According to HSE06 ΔSCF on r²SCAN+rVV10 geometries, a surface Ga atom (bonded to 3 N, and to N of the adsorbate; level with the adsorbate-free surface's top heavy atom) beside reacted SiH3(NiPr2) (split into C6H16NSi (on Ga and N) and H (on Ga)) on bare GaN(101̄0) surface (coverage 1.01 per nm²) (remark: its lab check passed, but had no case like this; its calibration, in a metal, may not carry over; other products may be lower) has a core-level Ga 2p3/2 binding energy (from the vacuum level of the adsorbate-free surface, calibrated to one measured line) of 1122.00 eV.

According to HSE06 ΔSCF on r²SCAN+rVV10 geometries, a surface Ga atom (bonded to 3 F and 3 O; 1.5 Å below the adsorbate-free surface's top heavy atom) beside reacted SiMe3Cl (split into C3H9Si (on F) and Cl (on Ga)) on β-Ga₂O₃(010), fluorinated to 2.9 nm⁻² terminal and 8.7 nm⁻² bridging F (coverage 0.73 per nm²) (remark: its lab check passed, but had no case like this; the surface is metastable, as it has a lower form; its calibration, in a metal, may not carry over; other products may be lower) has a core-level Ga 2p3/2 binding energy (from the vacuum level of the adsorbate-free surface, calibrated to one measured line) of 1124.66 eV.

At the HSE06 ΔSCF on r²SCAN+rVV10 geometries level, a surface Ga atom (bonded to 3 As, and to S of the adsorbate; 0.2 Å below the adsorbate-free surface's top heavy atom) beside the adsorbed product of the step H2S → SH* + H* (H2S dissociates at a bond to H) on bare GaAs(110) surface (coverage 0.74 per nm²) (remark: its lab check passed, but had no case like this; its calibration, in a metal, may not carry over; the product may have lower forms) shows a core-level Ga 2p3/2 binding energy (from the vacuum level of the adsorbate-free surface, calibrated to one measured line) of 1121.77 eV.

According to PBEsol ΔSCF on r²SCAN+rVV10 geometries, a Ga atom (in a molecule with no bond to the surface; bonded to C) of intact adsorbed GaMe on SiO₂(101) (α-cristobalite, single SiOH: 4.9 nm⁻²) (coverage 0.61 per nm²) (remark: its lab check passed, but had no case like this; its calibration, in a metal, may not carry over; at best metastable, as a reacted form is lower) has a core-level Ga 2p3/2 binding energy (from the vacuum level of the adsorbate-free surface, calibrated to one measured line) of 1122.63 eV.